DFT results

At the DFT (r2SCAN) level, an interstitial N atom in intermetallic Ca2PdIn8 in P4/mmm, #123 shows a N binding energy (one added atom) of -0.27 eV, a volume occupied by a single inserted N atom of 3.9 Å3 and a change in total magnetic moment of the cell on adding one N atom of 0.00 Bohr magnetons. At the r2SCAN+rVV10 level, interstitial N in MgHg2Te3 in Cc shows a N binding energy (one added atom) of -2.44 eV, a volume occupied by a single inserted N atom of 1.5 Å3 and a change in total magnetic moment of the cell on adding one N atom of 1 Bohr magnetons.